Calculated properties

ZnSiN2 [#160], (0001)-plane biaxial strain: +1.6%
functional: PET-OMAD-S (machine-learned potential)
strain energy per atom: 6.204 meV/atom
average in-plane stress (σxx + σyy)/2 (tensile > 0): 5.916 GPa